DFT results

H-terminated Ge(001)-(2×1) except at the reaction site, reaction SiH3CH3(g) → SiH3* + CH3* (dissociative adsorption; SiH3 goes to the Sn atom and CH3 to the Ge atom) at the two atoms of one dimer (bare Ge and bare Sn), in-plane supercell area 2.56 nm² by r2SCAN+rVV10 (remark: the saddle covers only part of the step) => transition-state interatomic distance of the Si–Sn bond made in the reaction 3.50 angstrom, transition-state interatomic distance of the C–Ge bond made in the reaction 2.26 angstrom, TS bond length of the Si–C bond that is cleaved 2.28 angstrom, minimum possible magnitude of the imaginary frequency at the saddle point 270 cm⁻¹